DFT results

cubic Sc₃BSb in Pm3̄m, No. 221 by DFT (r2SCAN) => net moment 0.00 μB/atom
orthorhombic Au₄Sr₃Si₄ in Immm, No. 71 by DFT (r2SCAN) => net moment 0.00 μB/atom
cubic Ba₈O₇ in Fm3̄m, No. 225 by optB86b-vdW (remark: the magnetic order is undecided) => net moment 0.08 μB/atom
ZrNb2H6 in Immm by DFT (r2SCAN) => net moment 0.00 μB/atom
triclinic BiAs₂S₄ in P1, No. 1 by r²SCAN+rVV10 => net moment 0.00 μB/atom
triclinic bismuth antimonate in P1̄, No. 2 by DFT (r2SCAN) => net moment 0.00 μB/atom
orthorhombic Ag₂SrGeS₄ in I222, No. 23 by r²SCAN+rVV10 => net moment 0.00 μB/atom
orthorhombic SnZnHf₅Sb₂ in Cmcm, No. 63 by DFT (r2SCAN) => net moment 0.00 μB/atom